First-principles data

formula & symmetry & case & functional & remark & result & lab value \\
\hline
Be3Cd5S7Te & Cm & - & DFT-PBEsol & - & hole mass (harmonic mean over directions) 0.509 m_e & - \\
CS14 & R-3m & at p = 1.5 GPa & r²SCAN+D4 & - & hole mass (harmonic mean over directions) 2.483 m_e & - \\
C34H20F4O2 & P-1 & at p = 6 GPa & rVV10 & doubtful: the cell isn't fully relaxed & hole mass (harmonic mean over directions) 1.203 m_e & - \\
BaSSe2 & P-42_1m & - & r²SCAN+D4 & - & hole mass (harmonic mean over directions) 0.955 m_e & - \\
NaC9H7O7 & P-1 & under uniaxial strain of -1.5% in the [001] direction, other dimensions fixed & DFT-r2SCAN & doubtful & hole mass (harmonic mean over directions) 2.625 m_e & - \\
cadmium(II) iodide & - & 2D slab & DFT (LDA) & - & hole mass (harmonic mean over directions) 0.601 m_e & - \\
Al3F4GaS4 & P3m1 & - & GAM & - & hole mass (harmonic mean over directions) 2.119 m_e & - \\
S2Se2SnZr & P-4 & at p = 1.5 GPa & DFT (LDA) & doubtful & hole mass (harmonic mean over directions) 1.039 m_e & - \\
wurtzite lithium bromide & - & at p = 3 GPa & WC & - & hole mass (harmonic mean over directions) 0.917 m_e & - \\
Br2I4Rb2V & I4/mmm & - & DFT-HSE06 & - & hole mass (harmonic mean over directions) 0.852 m_e; largest spin moment on one atom 1.151 μB & - \\
zinc-blende magnesium selenide & - & sheared by +3.38% between the [001] and [110] axes & PBEsol+D3 & - & hole mass (harmonic mean over directions) 0.520 m_e; energy relative to the unstrained cell 2.099 meV/atom; shear stress 0.762 GPa & - \\
P4SO6 & P21/c & - & rVV10 & - & hole mass (harmonic mean over directions) 1.015 m_e & - \\
Cd2PbSSe2 & Cm & lattice parameters set to HgCd2SSe2 values & TASK & - & hole mass (harmonic mean over directions) 1.000 m_e & - \\
Y2O2Te & I4/mmm & +1% biaxial strain in the (110) plane & optB88-vdW & - & hole mass (harmonic mean over directions) 0.445 m_e; energy relative to the unstrained cell 2.003 meV/atom; mean in-plane stress, positive in tension 1.637 GPa & - \\
zinc sulphide & P3m1 & - & DFT-r2SCAN & - & hole mass (harmonic mean over directions) 0.426 m_e & ZnS (phase not stated): hole mass = 0.59 m_e \\
F6GaInPb & P312 & - & DFT-PBEsol & - & hole mass (harmonic mean over directions) 1.397 m_e; median energy of the optical transitions 6.806 eV & - \\
ScAlO3 & P21/m & - & DFT (LDA) & doubtful & hole mass (harmonic mean over directions) 2.240 m_e & - \\
BiCa2NaO5 & Immm & - & DFT-HSE06 & doubtful: two programs disagree under PBEsol & hole mass (harmonic mean over directions) 1.992 m_e & - \\
Al4As5In2Sb & P3m1 & - & DFT-PBEsol & - & hole mass (harmonic mean over directions) 0.157 m_e & - \\
BaN2Zr & I-42d & - & OFR2 & - & hole mass (harmonic mean over directions) 0.917 m_e & - \\
BeGe2HgP4 & Aem2 & - & DFT-r2SCAN & - & hole mass (harmonic mean over directions) 0.214 m_e; energy relative to the I-4 order 27.87 meV/atom & - \\
Ca2B2SiO7 & P-421m & +2% uniaxial strain along [100] & DFT-PBEsol & doubtful & hole mass (harmonic mean over directions) 6.410 m_e & - \\
Li2MgCdF6 & P4/mmm & - & rev-vdW-DF2 & doubtful & hole mass (harmonic mean over directions) 0.859 m_e & - \\
AlCu2InS2Se2 & P1 & - & rSCAN & - & hole mass (harmonic mean over directions) 0.526 m_e & - \\
C24H16 & P21 & - & r²SCAN+D3(BJ) & doubtful: the cell isn't fully relaxed & hole mass (harmonic mean over directions) 3.220 m_e & - \\
Al2B2P3Sb & R3m & - & DFT-r2SCAN & - & hole mass (harmonic mean over directions) 0.294 m_e & - \\
C4H12F4O2Se2Sn2 & P-1 & at p = 2 GPa & r²SCAN+D3(BJ) & - & hole mass (harmonic mean over directions) 1.893 m_e & - \\
Pb5SiO8 & P-1 & - & LAK & doubtful & hole mass (harmonic mean over directions) 1.140 m_e & - \\
CHN5O3 & Cc & -1.6% uniaxial strain parallel to [001] & r²SCAN+D3(BJ) & doubtful & hole mass (harmonic mean over directions) 4.007 m_e & - \\
C4H9NO4Te & Pc & - & rVV10 & - & hole mass (harmonic mean over directions) 3.948 m_e & - \\
Na2InBO4 & I-4 & - & DFT (LDA) & - & hole mass (harmonic mean over directions) 2.810 m_e & - \\
KPH & P1 & +1.5% uniaxial strain along [100] & TASK & doubtful & hole mass (harmonic mean over directions) 2.424 m_e & - \\